PW6B95-D3(BJ)//ωB97X-D3(BJ) gives the vapor-phase ligand metathesis of PtCl2(CO)2 with AlH3 giving PtHCl(CO)2 and AlH2Cl (remark: not checked against measurements) a reaction enthalpy ΔHr (298 K) of -138.5 kJ mol⁻¹. ωB97M-V//PBE0-D3(BJ) gives the gas-phase reaction AlMeCl2 + NH3 → AlMeCl(NH2) + HCl (remark: not checked against measurements) a ΔrH(298 K) of 60.5 kJ mol⁻¹, a ΔrG (298 K, 1 bar) of 61 kJ mol⁻¹, a ΔrG (500 K, 1 bar) of 60 kJ mol⁻¹ and a ΔrG (700 K, 1 bar) of 58 kJ mol⁻¹. optB88-vdW//PBE0-D3(BJ) gives the gas-phase reaction SiI3OCH(CH2N(CH3)2)(CH3) → SiI2OCH(CH2N(CH3)2)(CH3) + I a heat of reaction, ΔH, at 298 K of 232.1 kJ mol⁻¹. PBE0-D3(BJ)//ωB97X-D3(BJ) predicts that the gas-phase ligand exchange Ti(N(CH3)2)3Cp + AlH3 → TiH(N(CH3)2)2Cp + AlH2(N(CH3)2) (remark: not checked against measurements) has a reaction enthalpy ΔHr (298 K) of -23.7 kJ mol⁻¹. PW6B95-D3(BJ)//ωB97X-D3(BJ) predicts that the gas-phase reaction of Ru(CO)3 with NH3 giving the oxidative-addition product RuH(NH2)(CO)3 (remark: the same calculation in ωB97M-V missed its lab check on transition metals' reaction enthalpies) has a reaction enthalpy ΔHr (298 K) of -108.6 kJ mol⁻¹. PBE0-D3(BJ)//ωB97X-D3(BJ) gives the gas-phase ligand exchange Pt(CH3)3Cp + SiH2Cl2 → Pt(CH3)2CpCl + SiH2ClCH3 (remark: not checked against measurements) a reaction enthalpy ΔHr (298 K) of 14.5 kJ mol⁻¹. r2SCAN-D4//ωB97X-D3(BJ) gives the gas-phase reaction of IrCl3 with HCl giving the oxidative-addition product IrHCl4 (remark: the same calculation in ωB97M-V missed its lab check on transition metals' reaction enthalpies; strong spin-orbit coupling is left out) a reaction enthalpy ΔHr (298 K) of -70.0 kJ mol⁻¹. r2SCAN-D4//ωB97X-D3(BJ) predicts that the gas-phase protolysis SiBr4 + HCOOH → SiBr3OCHO + HBr has a reaction enthalpy ΔHr (298 K) of -1.1 kJ mol⁻¹.